| formula | space group | theory | V/N [A^3/atom] |
|---|---|---|---|
| orthorhombic AgBaS2ScSe | No. 63 | MACE-MPA-0 (machine-learned potential) | 24.4 |
| HNiOCl | P63mc | HSE | 12.8 |
| CoPd2Al3 | P4/mmm | PET-OMat-S (machine-learned potential) | 13.6 |
| trigonal In2Mg7 | No. 162 | SevenNet-0 (machine-learned potential) | 23.4 |
| HfCo6Zn5 | Cmmm | MACE-MPA-0 (machine-learned potential) | 12.6 |
| tetragonal ClO4Sb2Yb | No. 123 | r²SCAN | 15.2 |
| hexagonal aluminium diboride | No. 191 | GGA-PBEsol | 8.5 |
| tetragonal AgAs2Sc | No. 129 | PET-OMat-S (machine-learned potential) | 19.0 |
| triclinic AuCs2CuSeTe | No. 1 | PET-OMAD-S (machine-learned potential) | 39.2 |
| orthorhombic AuCuMg3Y2 | No. 38 | r²SCAN | 23.2 |
| triclinic As2B4GaP2Sb | No. 1 | GGA-PBEsol | 15.0 |
| orthorhombic CuFePd4Pt3 | No. 42 | SevenNet-0 (machine-learned potential) | 14.8 |
| BaSrSO | I-4m2 | r2SCAN+rVV10 | 24.8 |
| orthorhombic ordered Cs0.75Na0.25Te | No. 71 | GGA-PBEsol | 47.2 |
| triclinic CuPd2Pt3Rh3Ti3 | No. 2 | GGA-PBEsol | 14.1 |
| tetragonal IrSi3U | No. 107 | PET-OMat-S (machine-learned potential) | 17.0 |